Calculated properties

Task: estimate the LAK on r2SCAN geometries result for an O atom (bonded to 1 In, 1 Ga and 1 Zn at 1.92 to 2.07 Å) in a-InGaZnO₄ obtained at a quenching rate of 270 K ps⁻¹ (no defects, quench #7) (remark: such values missed their lab check; a learned potential made the glass; the sign means little, as η is near 1).
Answer: C_Q(¹⁷O) -5.34 MHz